With PBEsol on HSE06 geometries, we obtain for Ir on Al's site in alpha-Al2O3 (space group R-3c) (charge +2, spin 1, about C1 symmetry, nucleus: Ir with 6 O at 1.87 to 1.98 Å, part of the defect and with the most spin) (remark: transition-metal guests' couplings missed their lab check; much of the isotropic part may be the PAW potential's error; the PAW potential made test molecules' isotropic parts too large; the orbital term is left out, and may be large; the isotropic part lacks core polarization) an A_iso(¹⁹³Ir) of -47.5 MHz.